Computed values

| crystal | system | method | shortest centre–ligand S–I bond distance [angstrom] | maximum centre-to-ligand S–I distance [angstrom] | I–S–I angle [deg] |
|---|---|---|---|---|---|
| gaseous SI2⁻ | doublet, anion of: sulfur diiodide | ωB97X-D3(BJ) | 2.364 | 2.873 | 112 |